{"compound": "a free-standing (001) film of 6 cation layers cut from anatase (I41/amd) TiO2", "system": "2×2 cell, with 2 × (O added as a peroxide) on each face per 57 Å² cell", "method": "one-shot HSE06 on r2SCAN+rVV10 orbitals and geometries", "remark": "not checked against measurements; one-shot gaps come out too wide in this compound; the k-mesh can miss a band edge", "electron affinity measured from the bulk EC to the mean of the two surface vacuum levels [eV]": 4.49}
{"compound": "PH3 adsorbed on bare amorphous InGaZnO4", "system": "coverage 0.86 per nm², intact", "method": "r2SCAN+rVV10", "remark": "one small patch, and a learned potential made the glass", "slab deformation energy [eV]": 0.30, "adsorbate distortion energy [eV]": 0.10, "interaction energy between the deformed adsorbate and the deformed surface [eV]": -1.58, "dispersion component of the adsorption energy from the nonlocal correlation functional [eV]": -0.15, "change in zero-point energy upon adsorption [eV]": 0.09, "highest-frequency harmonic mode of the adsorbate [cm-1]": 2509}
{"compound": "gaseous BaMe2⁺", "system": "doublet, cation of: dimethylbarium", "method": "ωB97X-D3(BJ)", "zero-point vibrational energy (ZPVE) [eV]": 1.756}
{"compound": "gas-phase reaction Cu(hfac)(vtms) → Cu(vtms) + hfac", "system": "hfac: hexafluoroacetylacetonate, vtms: vinyltrimethylsilane, SiC5H12", "method": "ωB97M(2)//PBE0-D3(BJ)", "remark": "not checked against measurements", "molar reaction enthalpy at 298 K [kJ/mol]": 519.8}
{"compound": "Ta", "space_group": "Im-3m", "system": "[1-10] step on the (110) surface, single-layer height, without reconstruction", "method": "RPBE on rescaled PBEsol geometries", "remark": "the same calculation in r2SCAN+rVV10 missed its lab check", "step energy ratio β/β_[001] (per unit length)": 1.48, "isolated-ledge energy per unit length extrapolated from vicinal surfaces with 4.9–14.8 Å wide terraces [meV/Å]": 169.3}
{"compound": "anatase TiO2 with 1 Sr for Ti and 2 interstitial H in 8 formula units", "system": "lowest arrangement found, stress-free, space group P2, the ideal anatase cell's axes a ≤ b", "method": "LDA", "remark": "not checked against measurements; includes local shifts around the defects", "mean Ti polar displacement along the a axis [Å]": 0.025, "b component of the average Ti polar displacement [Å]": 0.025, "mean Ti polar displacement along the c axis [Å]": 0.000, "P_ion (formal charges) [μC/cm²]": 2.1}
{"compound": "GaAl7N8", "space_group": "Cm", "system": "Mg_i, chemically ordered alloy", "method": "DD-RSH-CAM", "remark": "a lower state may be missing; the carriers may be the host's own; this method missed its lab check", "transition level ε(2+/0) measured from the VBM [eV]": 5.01, "transition level ε(2+/0) measured down from the CBM [eV]": 0.98}
{"compound": "dissociative electron capture by gaseous Ga(NCO)2 to form the Ga(NCO)⁻ anion and neutral NCO", "method": "PBE0-D3(BJ)//ωB97X-D3(BJ)", "remark": "not checked against measurements", "thermochemical threshold Eth(0 K) [eV]": 1.71}